crystal	symmetry	method	transverse sound velocity vt of the polycrystalline aggregate [km s⁻¹]	Debye characteristic temperature from elastic data [K]
HfZr3Ni2Ga6	#160	SevenNet-0 (machine-learned potential)	2.399	316.8